First-principles data

Formula; System; Functional; Remark; Result
SiH2CH3 dissociation into CH3 and SiH2 on the Ni-terminated (100) surface of δ-Ni2Si (lattice axes b < a < c); -; RPBE//rev-vdW-DF2; not checked against measurements; Δ_rE for separately adsorbed species 0.91 eV
the reaction cyclo[C(C(CH3)2)CHCHC(CH3)(O)CHCH]* + O* → cyclo[C(C(CH2)(CH3))CHCHC(CH3)(O)CHCH]* + OH* on Ru(10-11); -; optB88-vdW//rev-vdW-DF2; not checked against measurements; Δ_rE for separately adsorbed species 0.12 eV
amorphous SiO2 with 4.1 OH/nm²; "reaction O-H* + O-HfCl3* → (O)2HfCl2* + HCl (later ligand exchange; following O-H* + HfCl4 → O-HfCl3* + HCl; the grafted Hf is bonded to one O and one OH of the surface), cell cross-section 1.45 nm² parallel to the surface"; RPBE//r²SCAN+rVV10; "not checked against measurements; one patch of a glass that a learned potential made"; "energy change of reaction, final state = separated products 0.14 eV; ΔE_r to the adsorbed product state, prior to desorption 0.50 eV; energy required to desorb the gaseous product -0.36 eV"
Mo(110) with 3.6 Cl per nm² on its terrace; etch step *MoCl2 + *Cl → MoCl3(g) (the Mo is an adatom, and takes Cl from the terrace), 1.12 nm² cell; rev-vdW-DF2//r²SCAN+rVV10; "not checked against measurements; other bonds change too"; reaction energy with the products still adsorbed 1.13 eV
(100)-(2×1) Si0.5Ge0.5 with one Cl on each dimer atom; etch step (*Si)2(*SiCl)GeCl + H(g) → (*Si)2GeHCl + *SiCl• (H• breaking the Ge-Si dimer bond, from the Ge side), initial first coordination shell of one Ge: Cl at 2.16 Å and Si at 2.40, 2.41, 2.46 Å, in-plane cell area 1.22 nm²; RPBE//r²SCAN+rVV10; "not checked against measurements; one random arrangement of the alloy; other bonds change too"; reaction energy relative to the separated reactants -1.05 eV
the reaction Ta(CH3)Cl2* → Ta(CH3)Cl* + Cl* on Si-terminated TaSi2(10-12); -; optB88-vdW//rev-vdW-DF2; "this method puts whole depositions too far uphill; the surface itself rearranges"; Δ_rE for separately adsorbed species 0.06 eV
Al* + RuCl2(CO)3* → AlCl* + RuCl(CO)3* on Al-terminated RuAl(100); -; r²SCAN+rVV10//rev-vdW-DF2; this method puts whole depositions too far uphill; Δ_rE for separately adsorbed species -0.63 eV
bond scission step MoNCl4* → MoCl4* + N* on the Mo/N-terminated (001) facet of β-Mo2N; -; optB88-vdW//rev-vdW-DF2; this method puts whole depositions too far uphill; Δ_rE for separately adsorbed species -0.96 eV
amorphous Si3N4 with 4.3 NH2 and 4.3 NH per nm²; "reaction [C2H3O2]* + Mo(MeCp)(CO)2(NO) → [C2H3O2]Mo(MeCp)(CO)(NO)* + CO (Mo(MeCp)(CO)2(NO) = dicarbonyl(methylcyclopentadienyl)(nitrosyl)molybdenum) at a full inhibitor layer of acetic acid (bound by AcOH + NH2* → C2H3O2* + NH3; 4.3 per nm²), 1.16 nm² cell"; ωB97M-V//r²SCAN+rVV10; "not checked against measurements; its edge-sharing tetrahedra may be unusually reactive; one patch of a glass that a learned potential made; the slab has a lower form"; "ΔE_rxn (separated reactants → adsorbed products) 0.35 eV; E(separated products) − E(separated reactants) 0.46 eV"
dissociation of adsorbed CH3NH into adsorbed CH3 and NH on the Si-terminated Mo5Si3(110) surface; -; rev-vdW-DF2; not checked against measurements; Δ_rE for separately adsorbed species -0.40 eV
SiH2N(C(CH3)(NCH3))(CH3)* → Me-amd* + SiH2* on the Ni(111) surface; Me-amd: N,N'-dimethylacetamidinate; RPBE//rev-vdW-DF2; not checked against measurements; Δ_rE for separately adsorbed species 0.03 eV
reaction Zr(N(CH3)2)(Cp)* → Zr(N(CH3)2)* + (Cp)* on Si-terminated ZrSi2(021) (axes c < a < b); -; optB88-vdW//rev-vdW-DF2; this method puts whole depositions too far uphill; Δ_rE for separately adsorbed species 1.09 eV
bare amorphous HfO2; "reaction MoCl5 → MoCl4* + Cl* at a full inhibitor layer of butanethiol (bound by BuSH → C4H9S* + H*; 0.8 per nm²), 1.19 nm² cell"; optB88-vdW//r²SCAN+rVV10; "not checked against measurements; one patch of a glass that a learned potential made"; ΔE_rxn (separated reactants → adsorbed products) -2.82 eV
amorphous Al2O3 with 7.2 OH/nm²; "reaction [C5H7O2]* + Mo(MeCp)(CO)2(NO) → [C5H7O2]Mo(MeCp)(CO)(NO)* + CO (Mo(MeCp)(CO)2(NO) = dicarbonyl(methylcyclopentadienyl)(nitrosyl)molybdenum) at a full inhibitor layer of acetylacetone (enol) (bound by Hacac + OH* → C5H7O2* + H2O; 3.6 per nm²), less one molecule per cell,, cell footprint 1.11 nm²"; ωB97M-V//r²SCAN+rVV10; "not checked against measurements; one patch of a glass that a learned potential made; the slab has a lower form"; "ΔE_rxn (separated reactants → adsorbed products) 1.02 eV; E(separated products) − E(separated reactants) 1.04 eV"
surface reaction chain-C6(ads) → 2 CCC(ads) on the Si-terminated (110) surface of Mo3Si; chain-C6: a chain of bare carbon atoms; RPBE//rev-vdW-DF2; not checked against measurements; Δ_rE for separately adsorbed species 0.71 eV
HCHO* → CH2* + O* on Ir(111) precovered with 13.6 F/nm²; 1.03 nm² of surface per periodic cell; rev-vdW-DF2; not checked against measurements; Δ_rE for separately adsorbed species 1.37 eV
the reaction CCHCHCCHCHC* + O* → CCHCHCCHCC* + OH* on Rh(211); -; rev-vdW-DF2; not checked against measurements; Δ_rE for separately adsorbed species 0.53 eV
Si(100)-(2×1):F with one F on each dimer atom; "etch step (*Ge)SiF3 → *GeF + SiF2(g) (SiF2 leaving; once the site has reacted with 2 F2; Ge in place of three of the site's Si neighbours), simulation cell with a 1.18 nm² cross-section parallel to the surface"; rev-vdW-DF2//r²SCAN+rVV10; r2SCAN+rVV10 missed its lab check on desorption; "ΔE_rxn including desorption of the products 2.88 eV; E_des(product) 0.47 eV"
bare W(110) surface; "reaction MoCl5 → MoCl4* + Cl* at a full inhibitor layer of iodoethane (bound by EtI → C2H4* + I* + ½ H2; 2.7 per nm²), less one molecule per cell,, cell footprint 1.48 nm²"; optB88-vdW//r²SCAN+rVV10; "not checked against measurements; its electronic state is in doubt; the inhibitors move aside, over an unknown barrier; the reference layer relaxed to a lower form"; ΔE_rxn (separated reactants → adsorbed products) -5.30 eV
elementary step CH3NH2* → CH2NH2* + H* at the Al/Rh-terminated (110) surface of RhAl; -; optB88-vdW//rev-vdW-DF2; not checked against measurements; Δ_rE for separately adsorbed species 0.27 eV